DFT results

Q: What does a test of r2SCAN's magnetic order (no splitting calculated) give for spinel ZnCr2O4?
A: The mean altermagnetic splitting in HSE06 is 0.000 eV.

Task: estimate the a test of r2SCAN's magnetic order (no splitting calculated) result for LuRuO4 [Pca2_1].
Answer: mean altermagnetic splitting in HSE06 0.000 eV

Q: What does a study of an altermagnet's splitting in HSE06 (with r2SCAN+U+rVV10's k-mesh correction) give for CrVI2Br2 [C2/c]?
A: The mean altermagnetic splitting in HSE06 is 0.044 eV.

Task: estimate the a test of r2SCAN's magnetic order (no splitting calculated) result for Li2Mn2OTe2 [P2_1/m].
Answer: mean altermagnetic splitting in HSE06 0.000 eV

Task: estimate the a test of r2SCAN's magnetic order (no splitting calculated) result for Sr2CoReO6 [P2_1/c].
Answer: mean altermagnetic splitting in HSE06 0.000 eV

Task: estimate the a study of an altermagnet's splitting in HSE06 (with r2SCAN's k-mesh correction) result for NaCrF4 [P-421m].
Answer: mean altermagnetic splitting in HSE06 0.011 eV

Task: estimate the a study of an altermagnet's splitting in HSE06 (with r2SCAN+U+rVV10's k-mesh correction) result for WOCl3 [C2] (remark: from a coarse k-mesh).
Answer: mean altermagnetic splitting in HSE06 0.075 eV

Task: estimate the a test of r2SCAN's magnetic order (no splitting calculated) result for NaCrOF2 [C2/c].
Answer: mean altermagnetic splitting in HSE06 0.000 eV

Q: What does a study of an altermagnet's splitting in HSE06 (with r2SCAN+U's k-mesh correction) give for CoPdF4 [I41md] (remark: from a coarse k-mesh)?
A: The mean altermagnetic splitting in HSE06 is 0.050 eV.

Q: What does a test of r2SCAN's magnetic order (no splitting calculated) give for LiMnP [P4/nmm]?
A: The mean altermagnetic splitting in HSE06 is 0.000 eV.

Q: What does a test of r2SCAN+U's magnetic order (no splitting calculated) give for RbVF4 [P4/mbm]?
A: The mean altermagnetic splitting in HSE06 is 0.000 eV.

Q: What does a test of r2SCAN+U's magnetic order (no splitting calculated) give for ZnMnF4 [P21/c]?
A: The mean altermagnetic splitting in HSE06 is 0.000 eV.

Task: estimate the a study of an altermagnet's splitting in HSE06 (with r2SCAN+U's k-mesh correction) result for Mn2MoO5 [I4_1/amd] (remark: from a coarse k-mesh).
Answer: mean altermagnetic splitting in HSE06 0.042 eV

Q: What does a study of an altermagnet's splitting in HSE06 (with r2SCAN+rVV10's k-mesh correction) give for KOsWO6 [Imma]?
A: The mean altermagnetic splitting in HSE06 is 0.034 eV.

Task: estimate the a test of r2SCAN+U+rVV10's magnetic order (no splitting calculated) result for CaFe3O5 [Cmcm].
Answer: mean altermagnetic splitting in HSE06 0.000 eV

Task: estimate the a study of an altermagnet's splitting in HSE06 (with r2SCAN+U's k-mesh correction) result for Fe4PdF15 [C2] (remark: from a coarse k-mesh).
Answer: mean altermagnetic splitting in HSE06 0.102 eV

Task: estimate the a test of r2SCAN+U's magnetic order (no splitting calculated) result for CrO2 [P4_12_12].
Answer: mean altermagnetic splitting in HSE06 0.000 eV

Q: What does a study of an altermagnet's splitting in HSE06 (with r2SCAN's k-mesh correction) give for Li2Mn2OS2 [I4/mmm]?
A: The mean altermagnetic splitting in HSE06 is 0.558 eV.

Task: estimate the a test of r2SCAN+U's magnetic order (no splitting calculated) result for CoSbO4 [P2/c].
Answer: mean altermagnetic splitting in HSE06 0.000 eV

Q: What does a test of r2SCAN+U's magnetic order (no splitting calculated) give for Cr2TiO5 [Cc]?
A: The mean altermagnetic splitting in HSE06 is 0.000 eV.

Q: What does a test of r2SCAN's magnetic order (no splitting calculated) give for perovskite CuSeO3 [Pnma]?
A: The mean altermagnetic splitting in HSE06 is 0.000 eV.

Q: What does a study of an altermagnet's splitting in HSE06 (with r2SCAN's k-mesh correction) give for Fe2GeSe5 [C2] (remark: from a coarse k-mesh)?
A: The mean altermagnetic splitting in HSE06 is 0.079 eV.

Task: estimate the a study of an altermagnet's splitting in HSE06 (with r2SCAN's k-mesh correction) result for La2ScCrO6 [C2/c] (remark: from a coarse k-mesh).
Answer: mean altermagnetic splitting in HSE06 0.030 eV

Q: What does a study of an altermagnet's splitting in HSE06 (with r2SCAN's k-mesh correction) give for CsFeSe2 [Ima2]?
A: The mean altermagnetic splitting in HSE06 is 0.071 eV.

Task: estimate the a test of r2SCAN+U's magnetic order (no splitting calculated) result for K4AlCr2F12 [P4_2/mmc].
Answer: mean altermagnetic splitting in HSE06 0.000 eV

Task: estimate the a study of an altermagnet's splitting in HSE06 (with r2SCAN+rVV10's k-mesh correction) result for KOs2O5F [I4_1md].
Answer: mean altermagnetic splitting in HSE06 0.082 eV

Q: What does a test of r2SCAN+rVV10's magnetic order (no splitting calculated) give for Cs2PbCuCl6 [I4/mmm]?
A: The mean altermagnetic splitting in HSE06 is 0.000 eV.

Q: What does a study of an altermagnet's splitting in HSE06 (with r2SCAN+U's k-mesh correction) give for MnHfO2F2 [I4_1md] (remark: from a coarse k-mesh)?
A: The mean altermagnetic splitting in HSE06 is 0.054 eV.

Q: What does a study of an altermagnet's splitting in HSE06 (with r2SCAN's k-mesh correction) give for ReSiO4 [I4_1md] (remark: from a coarse k-mesh)?
A: The mean altermagnetic splitting in HSE06 is 0.143 eV.

Q: What does HSE06 give for LiAgMnS2 [Fdd2] (remark: from a coarse k-mesh)?
A: The mean altermagnetic splitting in HSE06 is 0.075 eV.

Q: What does a study of an altermagnet's splitting in HSE06 (with r2SCAN's k-mesh correction) give for RbMn2P2H [I4mm] (remark: from a coarse k-mesh)?
A: The mean altermagnetic splitting in HSE06 is 0.388 eV.

Task: estimate the a study of an altermagnet's splitting in HSE06 (with r2SCAN's k-mesh correction) result for SrCuF5 [C2/c] (remark: from a coarse k-mesh).
Answer: mean altermagnetic splitting in HSE06 0.021 eV